Simulation summary

formula, space group, method, ρ [g/cm3], signed distance to the hull of all other phases (positive above) [meV/atom], energy of cohesion [eV per atom]
MgB2O4, R-3, r2SCAN meta-GGA, 3.12, 99, 6.30